Computed values

clean InAs(110) slab, band of the symmetric Mo-O stretch of O bonded to In and Mo (one mode per cell) at the reacting site after the step MoO2Cl2 → MoO2Cl* + Cl*, lateral cell size 1.6 nm² | GGA-PBEsol (remark: not checked against measurements; the product may have lower forms) | infrared intensity (per cell, field normal to the surface): 0.0 km/mol
the product complex of the gas-phase protolysis MnCp2 + CH3SH → Mn(CH3S)Cp + CpH, sextet | ωB97X-D3(BJ) (remark: a ground state's spin is unsure) | entropy at 298 K and 1 bar relative to the separated reactants: -138.2 J/(mol K)
O3 adsorption on SH- and H-covered Ge(100)-2×1, one SH and one H per dimer, all SH on the same side of the row, intact molecule, surface coverage 0.78 nm^-2 | r2SCAN+rVV10 (remark: not checked against measurements; at best metastable, as a reacted form is lower in r2SCAN+rVV10; a bond of the surface opens) | adsorption energy (negative if bound): -1.29 eV
beta-Ga2O3 (space group C2/m, no. 12), point defect Rh_Ga, octahedral Ga position, charge q = 0, defect density 1e20 cm⁻³, BTE-RTA at 300 K | r2SCAN + T-matrix and Boltzmann transport (remark: this method missed its lab check) | phonon frequency (below which 50% of the heat is carried): 2.3 THz | phonon mean free path (below which 50% of the heat is carried): 83 nm
vapor-phase abstraction reaction of CoH(PF3)4 with hydrogen atoms producing Co(PF3)4 and H2 | PBE0-D3(BJ)//ωB97X-D3(BJ) (remark: the same calculation in ωB97M-V missed its lab check on activation energies; part of the path wasn't followed, so the barrier may be higher) | activation enthalpy at 298 K (from separated reactants, doublet path): -70.1 kJ/mol
polar orthorhombic (Pca21) ZrO2 with Eu on 12.5% of the cation sites and compensating vacancies on 3.12% of the O sites, stress-free, one quasi-random Zr28Eu4O62 cell | r2SCAN+rVV10 (remark: a more distorted form of the stress-free polar phase is lower) | mean Born effective charge of Eu: 4.08 e | mean Born effective charge of Zr: 5.30 e | mean Born effective charge of O: -2.66 e
aqueous cleavage of the Si-O bond of SiF3-OAl(OH)3⁻ (a cluster model of a silicate of Al) by HF with H3O⁺, extra explicit H2O: 3, etchant: 1 mol/L, preassociated, mechanism: associative | r2SCAN-D4/SMD//B3LYP-D4 (remark: this method missed its lab check; includes the metal's uptake of water; the metal may hold too few waters; forms with a further bridge, which can be much lower, were left out) | Gibbs energy of the third intermediate relative to the separated reactants (adduct, 25 °C): -44.9 kJ/mol | Gibbs energy of the fourth intermediate relative to the separated reactants (adduct, 25 °C): -62.4 kJ/mol | Gibbs energy of the fifth transition state relative to the separated reactants (Si-O breaks, 25 °C): -21.1 kJ/mol | Gibbs energy of the product complex relative to the separated reactants (25 °C): -31.6 kJ/mol
monoclinic ZrO2 (space group P21/c), C on O's site next to Sr on Zr's site, charge 0, on the O site with 3 Zr at 2.05 to 2.16 Å | r²SCAN (remark: such values missed their lab check, which had only other elements) | initial-state Zr 3d binding-energy shift from the perfect crystal (one atom 2.5 Å from the defect's centre): -0.66 eV | initial-state Zr 3d binding-energy shift from the perfect crystal (one atom 2.6 Å from the defect's centre): 0.24 eV | initial-state Zr 3d binding-energy shift from the perfect crystal (one atom 3.7 Å from the defect's centre): 0.01 eV